DFT results

| crystal | symmetry | case | method | remark | result |
|---|---|---|---|---|---|
| gaseous CoClBr2⁺ | - | rearranged, cation of: dibromochlorocobalt | ωB97M-V//ωB97X-D3(BJ) | an electronic state is unsure | ground-state spin multiplicity 4 |
| a 3-atom Al cluster on Ru(0001) | - | lowest flat-lying form | r2SCAN+rVV10 | - | shortest Al-Al distance within the cluster 2.73 Å; shortest distance to a surface Ru atom 2.50 Å; net Bader charge on the cluster 3.39 e; net Hirshfeld spin moment on the cluster 0.0 μB; adhesion energy against the free cluster frozen in this shape (positive if bound) 10.01 eV |
| amorphous ternary oxide containing gallium and zinc in a mole ratio of 5 to 1 | - | Ga atom (bonded to 4 O; 3.85 Å from the defect) (the lower in shift of 2 such) at interstitial H (charge +1; as a hydroxyl; nearest metals Ga at 2.5 Å, Ga at 2.5 Å, Zn at 2.6 Å, Zn at 2.9 Å and Ga at 3.1 Å) | r2SCAN | not checked against measurements; a learned potential made the glass; without the cell's charged background, about 0.2 eV higher per unit of positive charge; with the core hole its sign may differ | initial-state Ga 1s binding-energy shift (relative to its element's mean in the defect-free film) -0.22 eV; initial-state Ga 1s binding-energy shift (relative to the same atom without the defect) 0.12 eV |
| P21/c-phase ZrO₂ with 12.5% of cation sites Gd, 6.25% of cation sites Ti and 3.12% of O sites vacant to compensate charge | - | stress-free, Zr₂₆Gd₄Ti₂O₆₂ SQS supercell, one configuration | HSE06 | not checked against measurements; 4f levels left out | calculated band gap (counting any defect levels) 4.7 eV |
| wurtzite AlN | P6₃mc, hexagonal | nearest-neighbor V_N–Hᵢ pair, lowest-energy configuration for each charge state | HSE06 | not checked against measurements | relaxation volume (charge -2, Fermi level at the valence band top) 4.5 Å³; relaxation volume (charge -2, Fermi level at the conduction band bottom) -9.5 Å³; slope of the formation energy with tensile biaxial strain in the (001) plane (charge -2, Fermi level at the valence band top) -181 meV/%; slope of the formation energy with tensile strain under uniaxial stress along [100] (charge -2, Fermi level at the valence band top, minimum over orientations) -73 meV/%; slope of the formation energy with tensile strain under uniaxial stress along [100] (charge -2, Fermi level at the valence band top, maximum over orientations) -53 meV/% |
| amorphous ternary oxide containing indium and zinc in a mole ratio of 1 to 3 | - | O atom (bonded to 2 In and 2 Zn; 3.18 Å from the defect) at an O vacancy (charge 0; the missing O was bonded to 2 In and 1 Zn; nearest metals Zn at 1.6 Å, In at 1.9 Å, In at 2.3 Å, Zn at 2.7 Å and Zn at 3.1 Å) | r2SCAN | not checked against measurements; a learned potential made the glass; it may ionize in a larger cell; with the core hole its sign may differ | initial-state O 1s binding-energy shift (relative to its element's mean in the defect-free film) 0.12 eV; initial-state O 1s binding-energy shift (relative to the same atom without the defect) 0.00 eV |
| pristine C54 TiSi₂(001) | - | surface Ti atom (bonded to 7 Si, and to O of the adsorbate; level with the adsorbate-free surface's top heavy atom; one of 2 alike) beside reacted H2O2 (split into OH (on Ti) and OH (on Si and Ti)), adsorption density 0.64 nm⁻² | PBEsol ΔSCF on r2SCAN+rVV10 geometries | its lab check passed, but had no case like this; the thin slab distorts; the surface is metastable, as it has a lower form; its calibration, in a metal, may not carry over; other products may be lower | core-level Ti 2p3/2 binding energy (from the Fermi level, calibrated to one measured line) 454.03 eV |
| reaction Ti(NH3)(Cp)* → Ti(NH2)(Cp)* + H* on N/Ti-terminated TiN(100) | - | - | r2SCAN+rVV10//rev-vdW-DF2 | this method puts whole depositions too far uphill | reaction energy (each species adsorbed separately) -0.96 eV |
| bare Cu(100) | - | ordered monolayer of the thiol C12H10S (R-SH → RS* + ½ H2, R = biphenyl-4-yl), 3.94 molecules per nm², 2 per cell | BEEF-vdW on rev-vdW-DF2 geometries | this kind of calculation missed its lab check; without the metal adatoms that real thiolates bind; such changes were mostly too negative | change in work function on coating -1.15 eV |
| gas-phase dissociative ionization e⁻ + GaMe3(PH3) → GaMe2(PH3)⁺ + CH3 + 2 e⁻ | - | - | PBE0-D3(BJ)//ωB97X-D3(BJ) | not checked against measurements | thermochemical threshold energy at 0 K 8.32 eV |
| gas-phase dissociative electron attachment e⁻ + SiF2(NHtBu) → SiF(NHtBu)⁻ + F | - | - | ωB97M-V//ωB97X-D3(BJ) | not checked against measurements | thermochemical threshold energy at 0 K 4.71 eV |
| hydroxylated (0001) surface of α-Al₂O₃ with a bridging OH density of 15.3 nm⁻² | - | reaction O-H* + HfBr4 → O-HfBr3* + HBr (first ligand exchange), 1.37 nm² supercell | ωB97M-V//r2SCAN+rVV10 | r2SCAN+rVV10 missed its lab check on barriers; a lower path may exist | activation barrier (from the adsorbed state) 1.73 eV; transition-state energy (relative to the separated reactants) -1.23 eV; reverse barrier (from the adsorbed products) 0.99 eV |
| Ge DB backed by three Ge atoms near the Ge(001)/GeO₂ interface | - | 1.5 Å into the Ge from interface 2, total charge +1, reaction: Ge-H + H in a bond of the channel → bare Ge + H2 | r2SCAN | one path at one site in one model; the reactants have a lower arrangement; not checked against measurements | energy of the initial state relative to the neutral dangling bond alone, H2 in the gas and a hole at the valence edge of Ge 0.65 eV |
| aqueous cleavage of the Si-O bond of SiF2-O in the ring SiF2O(SiH2O)3 (a cluster model of SiO2) by water | - | +3 explicit H2O, pure H2O, associative, not the lowest path found | LC-ωPBE-D3(BJ)/SMD//B3LYP-D4 | this method missed its lab check | Gibbs energy barrier at 25 °C (largest rise from the reactants or any minimum reached first) 44.3 kJ/mol |
| wurtzite AlN with Sc on 8.33% of the cation sites | - | (0001) film at -1% biaxial strain, one quasi-random Al44Sc4N48 cell, uniform polarization reversal through the layered hexagonal structure | LDA | not checked against measurements | switching barrier 426.0 meV per formula unit; energy of the reversed state relative to the start, with the dopants left in place 0.0 meV per formula unit |
| Pca2_1 ZrO₂ (111) slab in vacuum (5 cation layers) | - | P along c, adsorption of 1 OH⁻ on the P+ surface and 1 H⁺ on the P− surface per 46 Å² | r2SCAN+rVV10 | not checked against measurements | mean bond length in cation layer 1 (counted from the polarization's positive face) 2.149 Å; mean bond length in cation layer 2 (counted from the polarization's positive face) 2.148 Å; mean bond length in cation layer 3 (counted from the polarization's positive face) 2.149 Å; mean bond length in cation layer 4 (counted from the polarization's positive face) 2.147 Å; mean bond length in cation layer 5 (counted from the polarization's positive face) 2.125 Å |
| gas-phase dissociative ionization e⁻ + Rh(MeCp)(CO) → Rh(MeCp)⁺ + CO + 2 e⁻ | - | - | r2SCAN-D4//ωB97X-D3(BJ) | not checked against measurements; a ground state's spin is unsure | thermochemical threshold energy at 0 K 8.61 eV |
| 4-layer MoS₂ with AbA BcB CbC BcB stacking | - | stacking sequence read from the bottom up, capital letters denote anions | HSE06 on r2SCAN+rVV10 geometries | not checked against measurements | valence band maximum relative to the vacuum above (at Γ) -5.793 eV; share of the valence band maximum on layer 1 from the bottom 10 %; share of the valence band maximum on layer 2 from the bottom 41 %; share of the valence band maximum on layer 3 from the bottom 40 %; share of the valence band maximum on layer 4 from the bottom 10 %; conduction band minimum relative to the vacuum above (at K) -4.261 eV |
| β-Si₃N₄ | - | point defect Naᵢ, growth conditions chosen to minimise the dopant's formation energy, Na chemical potential -0.57 eV referenced to the element | r2SCAN with HSE06 band edges | a lower state may be missing; not checked against measurements | formation energy with Fermi level at valence band top (charge +1) -2.10 eV; formation energy with Fermi level in mid gap 0.78 eV |
| gas-phase dissociative ionization e⁻ + SbH2Me → SbHMe⁺ + H + 2 e⁻ | - | - | B2GP-PLYP-D3(BJ)//ωB97X-D3(BJ) | not checked against measurements | thermochemical threshold energy at 0 K 10.70 eV |
| polar orthorhombic (Pca21) Hf0.5Zr0.5O2 with Sc on 3.12% of the cation sites and P on 3.12% of the cation sites | - | stress-free, one quasi-random Hf15Zr15ScPO64 cell | LDA | - | mean static permittivity (at fixed strain) 22.9; static permittivity along the long axis a (at fixed strain) 20.1; static permittivity along b (at fixed strain) 24.4; static permittivity along the polar axis c (at fixed strain) 24.3 |
| underdense amorphous InGaZnO₄ of density 5.24 g/cm³ | - | O atom (neighbours Ga at 2.00 Å (which has 5 O), Zn at 2.03 Å (5 O), Zn at 2.08 Å (4 O), In at 2.10 Å (4 O); 2.91 Å from the defect) at an O vacancy (charge +2; the missing O was bonded to 1 In, 1 Ga and 1 Zn; nearest metals In at 2.6 Å, Zn at 2.9 Å and Zn at 3.4 Å), broadening of 1 eV, energy axis shifted so the ZnO peak matches experiment | r2SCAN with half a core hole | not checked against measurements; a learned potential made the glass; includes a lasting rearrangement of the glass | peak cross-section of the O K-edge absorption (1st of 2 peaks) 1.04 Mb; peak cross-section of the O K-edge absorption (2nd of 2 peaks) 0.84 Mb |
| non-polar orthorhombic (Pbcn) HfO2 with Si on 6.25% of the cation sites | - | clamped to the polar phase's (001) plane at -2% biaxial strain, in its own lowest orientation, one quasi-random Hf30Si2O64 cell | PBEsol | not checked against measurements | shortest edge of the pseudocubic cell 4.888 Å; middle edge of the pseudocubic cell 5.159 Å; longest edge of the pseudocubic cell 5.614 Å |
| freestanding HfO₂ membrane with (-101) faces and 8 cation layers, derived from the monoclinic P21/c polymorph | - | 35 Å² surface cell, 2 × (one O swapped for 2 F) on each of the top and bottom faces | PBEsol on r2SCAN+rVV10 geometries | not checked against measurements | surface energy (mean of both faces, relative to the crystal and free HF and H2O at 0 K) -0.4 J/m2; energy relative to the bulk monoclinic (P21/c) phase and free HF and H2O at 0 K -112.8 meV per cation; energy change from the bare film (per O replaced by 2 F, taking up HF and giving off H2O, negative if favorable) -2.070 eV; magnitude of the difference between its faces' vacuum levels 0.00 eV |